Computed values

| Formula | Space group | Theory | Result |
|---|---|---|---|
| In19AlSb4As16 (0 0 1) | P1, no. 1 | DFT-r2SCAN | surface energy per unit area 0.47 J m-2 |
| LuAlS3 | P-3m1 | r2SCAN+rVV10 | calculated Eg (direct) 1.82 eV |
| Ca3Au4Ga7 | Immm, no. 71 | DFT-r2SCAN | net spin moment 0.00 μB/atom |
| Cs3Mg2ZnAs3 | Pmmn, no. 59 | HSE06+D3 | calculated band gap Eg 1.40 eV |